Computed values

r2SCAN on r2SCAN+rVV10 geometries predicts that a surface Ru atom (bonded to 6 Al and 4 Ru, and to N of the adsorbate; 0.2 Å above the adsorbate-free surface's top heavy atom) beside intact adsorbed MeNH2 on clean RuAl(110) surface (coverage 1.00 per nm²) has a ground-state QTAIM charge of Ru of -1.50 e and a QTAIM charge of Ru in the presence of the core hole, including the hole's charge of -1.37 e.
r2SCAN on r2SCAN+rVV10 geometries gives a surface Ru atom (bonded to O and 9 Ru, and to Br of the adsorbate; 1.1 Å below the adsorbate-free surface's top heavy atom; one of 5 alike) beside reacted Br2 (split into 2 × Br (on Ru)) on Ru(0001), with a quarter layer of O in hcp hollows (2×2) (coverage 0.99 per nm²) (remark: other products may be lower) a ground-state QTAIM charge of Ru of 0.30 e, a QTAIM charge of Ru in the presence of the core hole, including the hole's charge of -0.02 e and a CLS_max − CLS_min for Ru 3d5/2 over like atoms (initial state) of 0.08 eV.
r²SCAN predicts that vacancy-mediated migration of Ru in titanium silicocarbide (Ti3SiC2) in P6_3/mmc (on Si's site, paired with a vacancy of Si) has a Bader atomic charge of ruthenium in the transition-state configuration of -1.21 e, a transition-state ruthenium magnetic moment of 0.0 μ_B, a relaxation volume at the saddle point of 5.9 Å3, a closest Ru-Si contact in the saddle-point configuration of 2.60 Å and a closest Ru-Ti contact in the saddle-point configuration of 2.64 Å.
r²SCAN gives an Ru atom dissolved interstitially in amorphous Ta2O5 (charge +4, mean over cells' lowest sites) (remark: a learned potential made the glass) a Q_B(Ru) of 1.85 e and a N↑ − N↓ of 2 μ_B.
r2SCAN+rVV10 gives single Ru atom on freestanding monolayer 1H-WS2 with one W and its six coordinating S atoms removed (where it lands) a Q_B(Ru) of -0.20 e, an atomic moment of ruthenium by Hirshfeld analysis of 1.88 μ_B, a N↑ − N↓ of 2 μ_B and a shortest ruthenium–tungsten distance of 2.91 Å.
r²SCAN predicts that Ta-vacancy-assisted migration of Ta-site Ru in Ta4N3 in I4/mmm (an ordered alloy) has a Bader atomic charge of ruthenium in the transition-state configuration of 0.23 e, a transition-state ruthenium magnetic moment of 0.0 μ_B, a relaxation volume at the saddle point of -5.5 Å3 and a closest Ru-N contact in the saddle-point configuration of 2.10 Å.
r²SCAN gives interstitial Ru in NbC in Fm-3m a net Bader charge of ruthenium of 0.06 e, a local magnetic moment on Ru of 0.0 μ_B, a relaxation volume of 23.5 Å3, a closest Ru-C contact of 1.99 Å and a closest Ru-Nb contact of 2.20 Å.
r²SCAN predicts that Ru_i migration in tantalum metal (Ta) in P4_2/mnm has a Bader atomic charge of ruthenium in the transition-state configuration of -1.56 e, a transition-state ruthenium magnetic moment of 0.0 μ_B, a relaxation volume at the saddle point of 20.8 Å3 and a closest Ru-Ta contact in the saddle-point configuration of 2.38 Å.
r²SCAN predicts that an extra Ru atom in amorphous sp²-bonded BN (charge +1, mean over cells) (remark: the glass is a bond-switching model; an electronic state is unsure; a saddle is unconfirmed) has a Bader charge of Ru at the transition state of migration of 0.63 e, a M_tot at the migration TS of 1.7 μ_B, a closest-atom distance from Ru in the transition-state configuration for migration of 2.08 Å and a network deformation energy of the glass in the activated state of the diffusion hop of -3.02 eV.
r²SCAN predicts that vacancy-mediated migration of Ru in moly disilicide (MoSi2) in I4/mmm (on Mo's site, paired with a vacancy of Mo) has a ruthenium Bader net charge in the minimum-energy state of -0.76 e, a Ru magnetic moment in the lowest-energy configuration of 0.0 μ_B, a ΔV_rel (ground state) of -5.3 Å3, a closest Ru-Si contact in the lowest-energy structure of 2.59 Å and a closest Ru-Mo contact in the lowest-energy structure of 3.16 Å.
r²SCAN predicts that one Ru interstitial in porous carbon-doped oxide (SiCOH) with a methyl-to-Si ratio of 2/3 (charge +1, mean over cells' lowest sites) (remark: the glass is a bond-switching model) has a Q_B(Ru) of 0.78 e and a N↑ − N↓ of 3 μ_B.
r²SCAN gives a Ru-for-P substitution in molybdenum monophosphide (MoP) in P-6m2 a net Bader charge of ruthenium of -0.44 e, a local magnetic moment on Ru of 0.0 μ_B, a relaxation volume of 5.5 Å3, a closest Ru-Mo contact of 2.54 Å and a closest Ru-P contact of 3.11 Å.